With DFT-HSE06, we obtain for As on Si's site next to Pt on Si's site in diamond cubic Si in Fd-3m (charge 0, spin 1/2, about Cs symmetry, nucleus: Si with 3 Si at 2.34 to 2.36 Å and 1 As at 2.38 Å, 3.88 Å from the atom with the most spin, mean of 2 alike) a ∫(ρ↑ − ρ↓) dV over the atom's Voronoi cell of 0.017 electrons, an integrated s spin density inside the atomic PAW sphere of 0.001 electrons, a N$_{p}$↑ − N$_{p}$↓ in the atom's PAW sphere of 0.006 electrons and an atomic d spin population ρ$_{d}$ (PAW sphere) of 0.001 electrons.